Ni(111) [Fm-3m]/InGaO3(0001) [P63/mmc] by r2SCAN+rVV10 -> minimum atom–atom distance between film and substrate 1.85 Å, interfacial dipole -0.95 eV